Relaxed structures from a DFT study of a free-standing (100) film of 6 cation layers cut from polar orthorhombic (Pca21) Hf0.5Zr0.5O2; polar axis c, Hf and Zr in alternate planes, 1×2 cell, bare, doped with 2 Sm for Hf and 1 O vacancy per 51 Å² cell

They can include metastable forms, forms that only their symmetry keeps from distorting, and reference structures, such as a clean host or a free molecule. Many lattices were held, and may come from another functional. Learned potentials proposed many of the starting structures, and made any amorphous part.

A film (10 Hf, 47 O, 2 Sm and 12 Zr atoms), relaxed in r2SCAN+rVV10:
71
Lattice="5.0387 0 0 0 10.1229 0 0 0 29.4" pbc="T T F"
O 2.491 2.332 7.017
O 2.486 7.383 7.015
O 5.031 5.042 7.187
O 5.034 10.108 7.176
Zr 1.291 3.633 7.92
Zr 1.289 8.694 7.912
Hf 3.732 1.159 8.131
Hf 3.729 6.22 8.136
O 4.833 2.703 8.805
O 4.827 7.768 8.792
O 2.413 9.957 9.048
O 2.41 4.896 9.067
O 2.422 2.358 9.614
O 2.42 7.419 9.614
O 4.802 0.259 9.901
O 4.8 5.324 9.914
Zr 3.732 3.638 10.543
Zr 3.734 8.699 10.537
Hf 1.329 1.117 10.832
Hf 1.339 6.174 10.84
O 0.321 2.837 11.434
O 0.323 7.892 11.419
O 2.684 4.905 11.844
O 2.673 9.968 11.817
O 2.693 2.365 12.187
O 2.698 7.421 12.189
O 0.295 0.333 12.572
O 0.31 5.402 12.592
Zr 1.341 3.625 13.184
Zr 1.337 8.683 13.17
Hf 3.695 1.095 13.483
Hf 3.705 6.159 13.499
O 4.702 7.932 14.043
O 4.715 2.859 14.061
O 2.366 4.897 14.536
O 2.355 9.959 14.484
O 2.337 2.352 14.786
O 2.334 7.408 14.794
O 4.727 0.354 15.227
O 4.752 5.415 15.244
Zr 3.723 3.627 15.812
Zr 3.706 8.673 15.795
Hf 1.318 1.116 16.119
Hf 1.375 6.13 16.158
O 0.333 2.875 16.731
O 0.36 7.912 16.682
O 2.661 9.97 17.073
O 2.74 4.907 17.201
O 2.718 2.383 17.373
O 2.803 7.409 17.408
O 0.275 0.276 17.898
O 0.358 5.473 17.931
Zr 1.37 8.623 18.374
Zr 1.421 3.692 18.519
Hf 3.661 1.137 18.661
Hf 3.714 6.146 18.904
O 4.923 2.664 19.415
O 2.327 10.001 19.568
O 4.886 7.933 19.66
O 2.409 2.336 19.922
O 2.439 4.885 19.853
O 2.404 7.5 19.957
O 4.794 5.327 20.562
O 4.328 0.606 20.835
Zr 1.196 1.114 21.09
Zr 3.464 8.879 21.125
Sm 3.871 3.477 21.222
Sm 0.956 6.792 21.51
O 1.76 9.498 22.039
O 0.86 2.686 22.183
O 4.108 7.546 22.385

A film (10 Hf, 47 O, 2 Sm and 12 Zr atoms), relaxed in r2SCAN+rVV10:
71
Lattice="5.0387 0 0 0 10.1229 0 0 0 29.4" pbc="T T F"
O 2.484 2.381 7
O 2.471 7.424 6.984
O 5.024 0.029 7.143
O 5.016 5.08 7.154
Zr 1.276 3.681 7.896
Zr 1.276 8.739 7.882
Hf 3.727 1.201 8.106
Hf 3.715 6.263 8.103
O 4.833 2.738 8.791
O 4.816 7.806 8.764
O 2.401 4.939 9.038
O 2.411 9.996 9.008
O 2.422 2.398 9.606
O 2.406 7.461 9.582
O 4.804 0.289 9.865
O 4.797 5.358 9.878
Zr 3.728 3.684 10.524
Zr 3.721 8.74 10.507
Hf 1.312 1.162 10.809
Hf 1.329 6.214 10.807
O 0.298 2.868 11.43
O 0.306 7.921 11.4
O 2.671 4.949 11.81
O 2.654 10.012 11.77
O 2.677 2.41 12.198
O 2.698 7.466 12.151
O 0.274 0.358 12.539
O 0.292 5.429 12.557
Zr 1.33 8.727 13.133
Zr 1.333 3.671 13.177
Hf 3.705 1.149 13.471
Hf 3.694 6.199 13.466
O 4.746 2.874 14.083
O 4.707 7.954 14.053
O 2.383 9.997 14.428
O 2.363 4.934 14.487
O 2.292 7.463 14.728
O 2.371 2.382 14.84
O 4.768 0.391 15.204
O 4.74 5.41 15.201
Zr 3.664 8.775 15.734
Zr 3.752 3.63 15.849
Hf 1.355 6.147 16.067
Hf 1.287 1.231 16.191
O 0.368 2.956 16.798
O 0.115 7.765 16.803
O 2.774 4.999 17.077
O 2.614 10.045 17.077
O 2.626 7.531 17.216
O 2.762 2.45 17.539
O 0.176 0.26 17.824
O 0.499 5.458 17.932
Zr 1.322 8.713 18.349
Hf 3.827 6.413 18.448
Zr 1.588 3.857 18.703
Hf 3.683 1.125 18.822
O 0.115 2.519 19.488
O 3.19 4.919 19.59
O 4.93 7.781 19.582
O 2.259 10.016 19.628
O 2.397 7.433 19.727
O 2.642 2.465 20.223
O 0.796 4.773 20.592
O 4.475 0.241 20.674
Zr 4.231 3.608 20.932
Zr 3.473 8.664 21.006
Sm 1.277 1.075 21.48
Sm 1.081 6.757 21.517
O 4.016 7.051 22.08
O 1.812 8.994 22.089
O 4.902 2.581 22.416

A film (10 Hf, 47 O, 2 Sm and 12 Zr atoms), relaxed in r2SCAN+rVV10:
71
Lattice="5.0387 0 0 0 10.1229 0 0 0 29.4" pbc="T T F"
O 2.39 2.337 6.995
O 2.39 7.401 7.006
O 4.932 5.053 7.161
O 4.932 10.114 7.156
Zr 1.19 3.643 7.896
Zr 1.188 8.708 7.899
Hf 3.632 1.169 8.111
Hf 3.633 6.229 8.118
O 4.733 2.711 8.784
O 4.738 7.77 8.787
O 2.316 4.903 9.034
O 2.316 9.967 9.036
O 2.32 2.369 9.593
O 2.329 7.426 9.61
O 4.712 0.26 9.877
O 4.708 5.324 9.886
Zr 3.632 3.646 10.523
Zr 3.639 8.71 10.526
Hf 1.238 1.119 10.812
Hf 1.227 6.187 10.824
O 0.215 2.827 11.422
O 0.214 7.896 11.423
O 2.57 4.915 11.806
O 2.583 9.978 11.804
O 2.61 2.376 12.161
O 2.59 7.435 12.199
O 0.202 0.332 12.549
O 0.187 5.387 12.558
Zr 1.241 3.631 13.149
Zr 1.242 8.695 13.176
Hf 3.61 1.101 13.467
Hf 3.603 6.169 13.486
O 4.63 2.854 14.093
O 4.648 7.896 14.066
O 2.266 4.905 14.487
O 2.273 9.965 14.467
O 2.216 2.369 14.732
O 2.275 7.408 14.835
O 4.659 0.304 15.179
O 4.66 5.412 15.214
Zr 3.573 3.674 15.763
Zr 3.669 8.647 15.838
Hf 1.269 1.05 16.058
Hf 1.21 6.223 16.196
O 0.282 7.942 16.774
O 5.004 2.639 16.885
O 2.699 10.031 17.026
O 2.454 2.437 17.225
O 2.557 4.943 17.163
O 2.672 7.468 17.519
O 0.091 5.265 17.806
O 0.386 0.268 17.865
Hf 3.799 1.368 18.357
Zr 1.272 3.674 18.469
Zr 1.471 8.844 18.638
Hf 3.557 6.111 18.837
O 5.019 7.537 19.468
O 2.95 10.093 19.523
O 0.133 2.357 19.628
O 2.715 2.593 19.708
O 2.053 5.054 19.751
O 2.528 7.537 20.185
O 4.489 5.162 20.515
O 0.734 9.727 20.632
Zr 1.633 1.344 20.939
Zr 0.925 6.471 20.916
Sm 3.874 8.982 21.407
Sm 4.031 3.242 21.561
O 3.32 1.027 22.012
O 1.061 2.836 22.143
O 0.165 7.412 22.405

A film (10 Hf, 47 O, 2 Sm and 12 Zr atoms), relaxed in r2SCAN+rVV10:
71
Lattice="5.0387 0 0 0 10.1229 0 0 0 29.5" pbc="T T F"
O 4.833 0.879 6.982
O 4.837 5.95 7.008
O 2.317 3.208 7.205
O 2.316 8.262 7.23
Zr 1.087 4.706 7.877
Zr 1.079 9.768 7.871
Hf 3.635 2.037 8.141
Hf 3.634 7.093 8.168
O 4.873 3.489 8.733
O 4.875 8.549 8.75
O 2.52 0.507 9.061
O 2.519 5.568 9.075
O 0.02 0.87 9.601
O 0.02 5.927 9.639
O 2.719 2.889 9.95
O 2.723 7.942 9.993
Zr 3.944 4.439 10.53
Zr 3.952 9.509 10.518
Hf 1.438 1.658 10.873
Hf 1.437 6.711 10.911
O 0.217 3.2 11.389
O 0.202 8.249 11.416
O 2.5 0.115 11.848
O 2.507 5.182 11.859
O 5.002 0.541 12.213
O 5 5.597 12.278
O 2.305 2.512 12.638
O 2.282 7.549 12.72
Zr 1.055 4.056 13.202
Zr 1.032 9.124 13.188
Hf 3.557 1.238 13.555
Hf 3.563 6.292 13.621
O 4.785 2.798 14.044
O 4.791 7.851 14.105
O 2.489 4.777 14.57
O 2.494 9.822 14.556
O 5.032 0.152 14.843
O 0.006 5.198 14.945
O 2.688 2.108 15.283
O 2.722 7.135 15.45
Zr 3.959 3.621 15.863
Zr 3.956 8.729 15.855
Hf 1.432 0.847 16.223
Hf 1.438 5.869 16.326
O 0.224 2.392 16.728
O 0.168 7.41 16.818
O 2.574 4.39 17.246
O 2.459 9.405 17.24
O 4.957 9.874 17.463
O 0.027 4.748 17.593
O 2.352 1.744 17.893
O 2.208 6.684 18.29
Zr 0.976 8.358 18.53
Zr 1.085 3.193 18.619
Hf 3.493 0.406 18.885
Hf 3.665 5.409 18.917
O 4.756 1.942 19.381
O 4.857 6.987 19.592
O 2.399 4.192 19.923
O 2.469 8.902 19.877
O 4.968 9.554 20.087
O 4.965 4.345 20.217
O 2.439 1.296 20.455
Sm 1.113 5.947 21.209
Sm 3.885 2.703 21.306
Zr 3.834 8.183 21.364
Zr 1.333 0.03 21.624
O 3.292 6.254 21.583
O 0.666 8.041 22.084
O 0.448 1.6 22.378
O 3.025 9.557 22.518

A film (10 Hf, 47 O, 2 Sm and 12 Zr atoms), relaxed in r2SCAN+rVV10:
71
Lattice="5.0387 0 0 0 10.1229 0 0 0 29.4" pbc="T T F"
O 2.505 2.294 7.004
O 2.5 7.353 6.991
O 0.006 5.008 7.163
O 0.012 10.076 7.167
Zr 1.303 3.599 7.9
Zr 1.306 8.658 7.897
Hf 3.748 1.125 8.12
Hf 3.741 6.185 8.111
O 4.845 2.673 8.788
O 4.84 7.732 8.773
O 2.421 4.863 9.04
O 2.428 9.924 9.038
O 2.435 2.326 9.603
O 2.429 7.386 9.587
O 4.818 0.228 9.897
O 4.808 5.29 9.888
Zr 3.748 3.604 10.527
Zr 3.741 8.666 10.519
Hf 1.353 1.08 10.822
Hf 1.341 6.146 10.812
O 0.337 2.799 11.415
O 0.334 7.868 11.4
O 2.679 4.868 11.809
O 2.689 9.929 11.807
O 2.721 2.322 12.183
O 2.701 7.389 12.158
O 0.32 0.317 12.582
O 0.298 5.358 12.557
Zr 1.346 3.586 13.153
Zr 1.351 8.661 13.155
Hf 3.734 1.074 13.503
Hf 3.701 6.125 13.458
O 4.708 7.898 14.006
O 4.72 2.847 14.066
O 2.338 4.88 14.483
O 2.4 9.93 14.48
O 2.306 7.378 14.748
O 2.331 2.333 14.769
O 4.704 5.421 15.231
O 4.789 0.321 15.294
Zr 3.677 3.631 15.781
Zr 3.703 8.598 15.774
Hf 1.42 1.068 16.145
Hf 1.333 6.163 16.122
O 0.304 7.89 16.717
O 0.199 2.786 16.797
O 2.62 4.885 17.132
O 2.82 9.895 17.064
O 2.655 2.474 17.304
O 2.724 7.325 17.373
O 0.251 5.345 17.9
O 0.865 0.672 18.151
Zr 1.328 3.591 18.433
Sm 3.812 1.152 18.642
Sm 1.315 8.667 18.598
Zr 3.649 6.109 18.748
O 4.432 7.895 19.443
O 4.988 2.796 19.743
O 2.275 4.936 19.758
O 2.44 2.381 20.188
O 4.812 0.052 20.514
O 2.246 7.466 20.474
O 4.666 5.31 20.601
Hf 0.984 1.416 21.223
Zr 3.622 3.717 21.278
Zr 3.779 8.626 21.293
Hf 1.206 6.093 21.459
O 2.322 10.076 21.66
O 5.02 7.479 22.324
O 4.851 2.539 22.354
O 2.322 4.78 22.409

A film (10 Hf, 47 O, 2 Sm and 12 Zr atoms), relaxed in r2SCAN+rVV10:
71
Lattice="5.0387 0 0 0 10.1229 0 0 0 29.4" pbc="T T F"
O 2.44 2.393 6.989
O 2.449 7.466 7.039
O 4.971 0.02 7.121
O 4.983 5.103 7.156
Zr 1.245 3.702 7.898
Zr 1.229 8.775 7.91
Hf 3.688 1.214 8.086
Hf 3.698 6.279 8.129
O 4.807 2.732 8.776
O 4.823 7.794 8.826
O 2.382 4.959 9.03
O 2.369 10.03 9.028
O 2.389 2.424 9.587
O 2.41 7.479 9.66
O 4.786 0.264 9.815
O 4.793 5.334 9.869
Zr 3.69 3.695 10.527
Zr 3.723 8.758 10.554
Hf 1.29 1.151 10.767
Hf 1.288 6.223 10.831
O 0.234 2.814 11.423
O 0.23 7.866 11.494
O 2.616 4.951 11.794
O 2.615 10.016 11.782
O 2.619 2.409 12.169
O 2.629 7.475 12.272
O 0.207 0.275 12.428
O 0.215 5.36 12.529
Zr 1.259 3.649 13.159
Zr 1.266 8.737 13.223
Hf 3.66 1.095 13.394
Hf 3.681 6.188 13.503
O 4.705 2.765 14.071
O 4.804 7.781 14.211
O 2.351 4.912 14.456
O 2.395 9.969 14.464
O 2.277 2.362 14.782
O 4.829 0.182 14.936
O 2.378 7.441 14.894
O 4.797 5.223 15.166
Zr 3.647 3.585 15.785
Zr 3.798 8.757 15.9
Hf 1.249 1.058 16.053
Hf 1.363 6.101 16.07
O 4.927 2.441 16.837
O 0.076 7.458 16.958
O 2.723 4.922 17.088
O 2.562 9.999 17.077
O 2.336 2.451 17.448
O 2.671 7.391 17.433
O 0.042 9.978 17.368
O 0.316 5.056 17.803
Sm 3.874 1.254 18.521
Zr 3.894 6.238 18.498
Sm 1.295 8.667 18.571
Zr 1.503 3.772 18.743
O 0.285 2.433 19.702
O 2.864 4.945 19.707
O 0.05 7.287 19.821
O 2.653 7.566 20.308
O 0.114 9.987 20.291
O 2.684 2.43 20.4
O 0.39 4.8 20.607
Hf 1.211 1.323 21.233
Hf 1.478 6.267 21.335
Zr 4.096 8.58 21.305
Zr 3.928 3.757 21.378
O 2.642 10.018 21.653
O 2.798 5.108 22.326
O 0.056 2.403 22.385
O 0.311 7.492 22.411

A film (10 Hf, 47 O, 2 Sm and 12 Zr atoms), relaxed in r2SCAN+rVV10:
71
Lattice="5.0387 0 0 0 10.1229 0 0 0 29.5" pbc="T T F"
O 2.459 2.296 6.98
O 2.462 7.363 6.983
O 5.005 5.021 7.144
O 5.003 10.077 7.152
Zr 1.261 3.606 7.876
Zr 1.26 8.666 7.884
Hf 3.7 1.131 8.102
Hf 3.703 6.193 8.099
O 4.801 2.679 8.759
O 4.8 7.74 8.772
O 2.384 4.867 9.016
O 2.38 9.929 9.029
O 2.395 2.328 9.581
O 2.387 7.394 9.582
O 4.769 0.236 9.88
O 4.772 5.295 9.871
Zr 3.706 3.61 10.504
Zr 3.697 8.674 10.511
Hf 1.304 1.09 10.807
Hf 1.301 6.151 10.803
O 0.303 2.816 11.383
O 0.277 7.862 11.408
O 2.645 4.879 11.785
O 2.641 9.937 11.808
O 2.673 2.333 12.163
O 2.658 7.399 12.155
O 0.263 0.307 12.549
O 0.266 5.372 12.55
Zr 1.32 3.606 13.136
Zr 1.292 8.658 13.15
Hf 3.669 1.057 13.471
Hf 3.675 6.148 13.461
O 4.706 2.814 14.005
O 4.658 7.913 14.051
O 2.341 4.883 14.461
O 2.299 9.948 14.493
O 2.255 7.401 14.738
O 2.326 2.337 14.768
O 4.697 0.328 15.228
O 4.71 5.389 15.215
Zr 3.707 3.593 15.741
Zr 3.62 8.639 15.799
Hf 1.313 1.096 16.095
Hf 1.339 6.128 16.124
O 0.327 2.905 16.671
O 0.099 7.769 16.821
O 2.707 4.803 17.07
O 2.672 9.978 17.149
O 2.603 7.423 17.287
O 2.668 2.335 17.452
O 0.296 0.491 17.844
O 0.565 5.411 17.96
Zr 1.329 3.591 18.475
Sm 1.294 8.738 18.557
Zr 3.702 1.142 18.743
Sm 3.69 6.081 18.679
O 4.721 2.816 19.394
O 2.329 4.796 19.877
O 2.599 9.985 19.903
O 2.341 2.325 20.27
O 2.559 7.414 20.392
O 5.019 9.946 20.406
O 4.841 5.154 20.699
Hf 1.293 0.998 21.349
Zr 3.708 3.617 21.267
Hf 1.42 5.995 21.393
Zr 3.641 8.831 21.427
O 0.109 7.566 21.892
O 4.95 2.242 22.093
O 2.494 4.756 22.469
O 2.451 10.009 22.52

A film (10 Hf, 47 O, 2 Sm and 12 Zr atoms), relaxed in r2SCAN+rVV10:
71
Lattice="5.0387 0 0 0 10.1229 0 0 0 29.6" pbc="T T F"
O 4.838 0.731 7.039
O 4.835 5.782 7.021
O 2.321 3.058 7.234
O 2.321 8.125 7.219
Zr 1.077 4.541 7.906
Zr 1.083 9.604 7.908
Hf 3.626 1.883 8.184
Hf 3.628 6.946 8.164
O 4.877 3.319 8.795
O 4.876 8.382 8.776
O 2.504 0.369 9.093
O 2.505 5.43 9.085
O 0 5.766 9.643
O 5.038 0.705 9.671
O 2.679 2.758 9.978
O 2.686 7.819 9.953
Zr 3.935 4.286 10.558
Zr 3.931 9.343 10.563
Hf 1.425 1.511 10.92
Hf 1.425 6.577 10.891
O 0.186 8.094 11.444
O 0.156 3.011 11.48
O 2.48 5.049 11.866
O 2.497 10.118 11.87
O 5.006 0.375 12.311
O 4.985 5.441 12.256
O 2.333 7.46 12.628
O 2.331 2.396 12.672
Zr 1.029 3.912 13.23
Zr 1.055 8.96 13.232
Hf 3.565 1.129 13.616
Hf 3.536 6.156 13.584
O 4.815 7.67 14.122
O 4.87 2.593 14.217
O 2.473 4.662 14.569
O 2.491 9.749 14.562
O 4.994 5.054 14.865
O 5.032 10.092 14.978
O 2.623 2.034 15.338
O 2.549 7.132 15.274
Zr 3.966 3.508 15.936
Zr 3.931 8.542 15.863
Hf 1.363 5.813 16.239
Hf 1.457 0.714 16.288
O 4.848 7.103 16.887
O 5.013 2.004 17.06
O 2.628 4.472 17.198
O 2.652 9.395 17.231
O 0.084 4.568 17.394
O 0.186 9.611 17.702
O 2.422 1.669 17.918
O 1.998 6.8 18.047
Sm 3.937 5.975 18.645
Zr 3.96 0.742 18.689
Sm 1.272 3.3 18.742
Zr 1.426 8.5 18.93
O 4.806 2.125 19.897
O 2.701 9.774 19.885
O 0.056 7.345 19.961
O 0.071 4.709 20.45
O 0.178 9.769 20.529
O 2.536 7.298 20.617
O 2.401 2.37 20.714
Hf 1.121 6.167 21.443
Hf 1.365 0.908 21.532
Zr 3.978 3.312 21.496
Zr 3.849 8.566 21.501
O 2.593 4.82 21.912
O 2.624 9.838 22.494
O 0.092 2.087 22.56
O 5.032 7.315 22.579

A film (10 Hf, 47 O, 2 Sm and 12 Zr atoms), relaxed in r2SCAN+rVV10:
71
Lattice="5.0387 0 0 0 10.1229 0 0 0 29.4" pbc="T T F"
O 4.902 0.267 7.016
O 4.925 5.252 7.013
O 2.402 7.661 7.01
O 2.527 2.719 7.34
Zr 1.141 9.055 7.815
Zr 1.162 4.074 7.988
Hf 3.666 6.489 8.023
Hf 3.759 1.411 8.217
O 4.935 7.838 8.707
O 2.347 0.109 8.924
O 0.117 2.695 8.984
O 2.617 5.033 9.088
O 4.881 0.134 9.621
O 0.128 5.255 9.621
O 2.607 7.526 9.658
O 2.879 2.326 10.265
Zr 3.897 8.761 10.618
Hf 1.284 1.074 10.65
Zr 4.103 3.892 10.705
Hf 1.533 6.2 10.791
O 0.391 7.785 11.366
O 0.393 2.614 11.623
O 2.633 10.02 11.693
O 2.658 4.827 11.851
O 0.252 0.048 12.239
O 0.113 5.367 12.215
O 2.741 7.412 12.245
Zr 1.378 8.693 13.165
Sm 3.737 1.145 13.389
Sm 1.216 3.8 13.472
Zr 3.78 6.15 13.562
O 4.139 3.275 13.851
O 4.805 7.888 14.07
O 2.255 9.949 14.55
O 2.471 5.099 14.744
O 2.429 7.48 14.905
O 2.222 2.356 14.996
O 4.972 5.306 15.146
O 4.761 0.337 15.212
Zr 3.732 8.753 15.849
Zr 3.65 3.637 15.883
Hf 1.336 1.026 16.225
Hf 1.41 6.202 16.233
O 0.235 2.791 16.714
O 0.296 7.907 16.754
O 2.692 4.884 17.243
O 2.698 9.93 17.208
O 2.593 2.309 17.624
O 2.644 7.385 17.632
O 0.249 0.254 17.913
O 0.252 5.334 17.867
Zr 1.245 3.62 18.532
Zr 1.266 8.664 18.568
Hf 3.674 1.041 18.851
Hf 3.684 6.085 18.863
O 4.776 2.679 19.456
O 4.8 7.715 19.48
O 2.352 4.825 19.793
O 2.372 9.893 19.793
O 2.429 2.252 20.383
O 2.432 7.32 20.376
O 4.814 0.067 20.541
O 4.804 5.129 20.532
Zr 3.724 3.586 21.306
Zr 3.736 8.648 21.309
Hf 1.29 0.979 21.426
Hf 1.285 6.043 21.415
O 0.031 2.395 22.188
O 0.034 7.453 22.197
O 2.469 4.792 22.386
O 2.473 9.843 22.39

A film (10 Hf, 47 O, 2 Sm and 12 Zr atoms), relaxed in r2SCAN+rVV10:
71
Lattice="5.0387 0 0 0 10.1229 0 0 0 29.6" pbc="T T F"
O 4.948 5.589 7.014
O 2.401 7.9 7.068
O 5.033 0.528 7.254
O 2.512 2.93 7.398
Zr 1.215 4.386 7.958
Zr 1.253 9.272 8.009
Hf 3.709 6.752 8.084
Hf 3.797 1.699 8.348
O 4.816 8.236 8.786
O 0.034 3.152 8.873
O 2.625 5.315 9.144
O 2.478 0.306 9.176
O 0.101 5.706 9.641
O 2.47 7.842 9.662
O 4.968 0.529 9.92
O 2.968 2.611 10.233
Zr 3.821 9.043 10.618
Zr 4.117 4.233 10.657
Hf 1.438 1.413 10.865
Hf 1.517 6.518 10.909
O 0.606 3.162 11.384
O 0.366 8.202 11.436
O 2.687 5.08 11.911
O 2.934 0.33 11.993
O 2.802 7.642 12.237
O 0.168 5.625 12.316
O 0.571 0.953 12.712
Sm 1.266 3.865 13.472
Zr 3.76 6.34 13.546
Sm 1.357 8.974 13.451
Zr 3.864 1.23 13.706
O 4.123 3.178 13.776
O 4.629 7.951 14.295
O 2.531 5.241 14.762
O 2.586 0.108 14.863
O 0.005 5.23 15.073
O 5.022 0.253 15.151
O 2.275 2.532 15.241
O 2.293 7.66 15.272
Zr 3.725 3.88 15.966
Zr 3.795 8.872 16.044
Hf 1.335 6.197 16.319
Hf 1.387 1.082 16.388
O 0.014 2.594 16.776
O 0.008 7.614 16.979
O 2.383 4.685 17.304
O 2.44 9.725 17.412
O 4.893 5.027 17.748
O 4.957 10.099 17.805
O 2.279 2.056 18.036
O 2.292 7.112 18.024
Zr 0.925 3.499 18.642
Zr 0.953 8.533 18.719
Hf 3.468 0.729 19.037
Hf 3.471 5.813 19.015
O 4.707 2.262 19.585
O 4.729 7.293 19.664
O 2.281 4.401 19.905
O 2.307 9.447 19.984
O 4.811 4.675 20.507
O 4.827 9.733 20.547
O 2.477 1.745 20.738
O 2.465 6.823 20.733
Zr 3.73 3.149 21.444
Zr 3.728 8.204 21.485
Hf 1.259 0.495 21.625
Hf 1.235 5.566 21.589
O 0.012 1.942 22.34
O 0.002 6.981 22.375
O 2.457 4.322 22.525
O 2.471 9.381 22.586

A film (10 Hf, 47 O, 2 Sm and 12 Zr atoms), relaxed in r2SCAN+rVV10:
71
Lattice="5.0387 0 0 0 10.1229 0 0 0 29.4" pbc="T T F"
O 2.38 7.588 7.004
O 4.971 0.199 7.074
O 4.908 5.152 7.06
O 2.609 2.679 7.454
Zr 1.162 8.951 7.914
Zr 1.157 3.989 8.044
Hf 3.627 6.414 8.024
Hf 3.83 1.323 8.288
O 4.875 7.74 8.752
O 2.409 0.048 8.967
O 0.253 2.546 9.144
O 2.544 5.02 9.104
O 2.47 7.526 9.619
O 4.961 10.115 9.627
O 0.067 5.137 9.662
O 3.018 2.191 10.375
Zr 3.831 8.705 10.622
Hf 1.294 1.054 10.672
Zr 4.2 3.771 10.837
Hf 1.509 6.123 10.799
O 0.084 7.494 11.49
O 2.585 9.981 11.736
O 0.582 2.559 11.851
O 2.694 4.71 11.863
O 2.488 7.441 12.143
O 0.164 10.084 12.132
O 0.268 5.085 12.236
Zr 1.324 8.748 13.178
Sm 3.744 1.098 13.395
Sm 3.821 6.263 13.461
Zr 1.152 3.879 13.61
O 4.399 3.128 14.024
O 4.687 8.249 14.13
O 2.156 10.006 14.567
O 2.426 4.988 14.731
O 2.143 2.431 14.825
O 2.331 7.508 14.959
O 5.037 5.219 15.174
O 4.629 0.49 15.343
Zr 3.641 3.625 15.912
Zr 3.68 8.78 15.906
Hf 1.294 1.101 16.197
Hf 1.41 6.204 16.263
O 0.274 2.87 16.767
O 0.232 7.884 16.79
O 2.626 9.994 17.222
O 2.747 4.945 17.256
O 2.628 2.369 17.546
O 2.626 7.445 17.656
O 0.218 0.292 17.906
O 0.287 5.383 17.928
Zr 1.261 3.656 18.558
Zr 1.247 8.719 18.57
Hf 3.658 1.09 18.838
Hf 3.697 6.15 18.876
O 4.757 2.736 19.451
O 4.788 7.782 19.513
O 2.358 4.898 19.804
O 2.353 9.957 19.793
O 2.391 2.333 20.329
O 2.422 7.387 20.4
O 4.792 0.135 20.536
O 4.798 5.19 20.56
Zr 3.702 3.654 21.3
Zr 3.721 8.716 21.323
Hf 1.27 1.052 21.406
Hf 1.275 6.112 21.435
O 0.01 2.46 22.178
O 0.019 7.522 22.217
O 2.451 4.844 22.396
O 2.455 9.933 22.385

A film (10 Hf, 47 O, 2 Sm and 12 Zr atoms), relaxed in r2SCAN+rVV10:
71
Lattice="5.0387 0 0 0 10.1229 0 0 0 29.5" pbc="T T F"
O 4.919 5.598 6.975
O 4.782 0.26 7.108
O 2.261 2.658 7.141
O 2.371 7.872 7.327
Zr 1.076 4.217 7.813
Hf 3.566 1.543 8.14
Zr 1.037 9.226 8.06
Hf 3.685 6.635 8.187
O 4.814 3 8.666
O 2.611 5.062 8.8
O 4.951 7.965 9.136
O 2.461 0.055 9.164
O 0.061 5.408 9.569
O 4.979 0.378 9.702
O 2.601 2.458 9.879
O 2.571 7.532 10.079
Zr 3.842 3.997 10.433
Zr 3.78 9.133 10.676
Hf 1.323 1.281 10.914
Hf 1.118 6.491 10.946
O 0.117 2.799 11.393
O 2.394 4.969 11.589
O 4.661 7.669 11.868
O 2.322 9.874 11.936
O 4.892 5.117 12.079
O 4.814 0.249 12.297
O 2.317 2.297 12.56
O 1.836 6.996 12.967
Zr 1.092 3.85 13.125
Hf 3.657 6.186 13.259
Sm 0.916 8.911 13.566
Zr 3.537 1.151 13.659
O 4.835 2.653 14.093
O 2.581 4.791 14.327
O 5.034 5.122 14.67
O 3.964 7.615 14.67
O 2.484 9.929 14.877
O 4.956 0.274 15.183
O 2.567 2.316 15.266
Zr 3.924 3.731 15.757
Sm 1.528 6.17 15.954
Zr 3.946 8.938 16.255
Hf 1.423 1.092 16.39
O 0.761 8.175 16.559
O 0.242 2.724 16.851
O 2.825 4.775 17.175
O 2.703 10.007 17.457
O 2.941 7.423 17.59
O 0.282 5.316 17.662
O 0.152 0.079 17.928
O 2.475 2.219 18.007
Zr 1.222 3.689 18.565
Zr 1.437 8.593 18.589
Hf 3.788 5.995 18.801
Hf 3.717 1.009 19.059
O 4.961 7.608 19.418
O 4.95 2.547 19.592
O 2.535 4.701 19.78
O 2.411 9.8 19.947
O 2.573 7.22 20.304
O 0 4.983 20.367
O 4.899 10.098 20.695
O 2.701 2.064 20.757
Zr 3.959 3.489 21.391
Hf 1.457 5.934 21.358
Zr 3.849 8.518 21.355
Hf 1.429 0.818 21.612
O 0.16 7.278 22.157
O 0.241 2.331 22.334
O 2.695 4.788 22.374
O 2.584 9.598 22.525
